First-principles data

Q: What does DFT-r2SCAN give for orthorhombic C1 Cu1 F1 K1 O3 in Pmc21?
A: The shear modulus is 23.7 GPa, the Young's modulus is 62.8 GPa, the Poisson ratio is 0.32, the density is 3.35 g/cm³, the hydrostatic bulk modulus is 58.2 GPa and the universal anisotropy index is 0.71.

Q: What does DFT-r2SCAN give for orthorhombic Ga1 Ru2 Sc2 in Immm?
A: The unscreened plasma energy of free electrons is 3.94 eV, the least unscreened plasma energy over polarisations is 3.31 eV, the lowest plasmon is 13.43 eV, the sunlight absorbed by an opaque piece is 42 %, the daylight through a 10 nm film is 22 % and the width of hyperbolic range is 0.00 eV.

Task: estimate the r2SCAN + SOC result for RbMnBi in P4/nmm.
Answer: magnetic anisotropy constant 2.64 MJ/m³ and magnetic anisotropy energy 1.6 meV per magnetic atom

Q: What does DFT-r2SCAN give for tetragonal Ce1 Li2 O2 Pr1 Se2 in P4mm (remark: 4f levels left out)?
A: The energy above hull is 0.0 meV/atom, the density is 5.41 g/cm³ and the net moment without the 4f moments of Pr is 0.00 μB per formula unit.